Calculated properties

Ge3SiO8 [C2/m], Ga substituting for Si, 1 in 4 by GGA-PBE (remark: doubtful: it includes the strain energy of another functional's geometry) → substitution energy 3.9 eV
CoAl [R-3m], Ru substituting for Co, 1 in 16 by optB88-vdW (remark: doubtful: it includes the strain energy of another functional's geometry) → substitution energy -0.1 eV
YScInN3 [P3m1] by r²SCAN → computed band gap 1.5 eV
β-bismuth(I) iodide, Se replacing I (site 2 of 2), on 1 of 12 sublattice sites by DFT-LDA (remark: doubtful: it includes the strain energy of another functional's geometry) → substitution energy 1.1 eV